First-principles data

Q: What does PBEsol give for MgAuCu2 in I-4m2, tetragonal?
A: The minimum optical phonon frequency ω_min at the Γ point (imaginary modes negative) is 106.7 1/cm, the basal-plane resistivity due to electron-phonon scattering at 300 K is 4.182 micro-ohm cm, the c-axis electron-phonon resistivity at 300 K is 3.721 micro-ohm cm, the λe-ph is 0.217 and the electron mean free path at 300 K is 21.33 nm.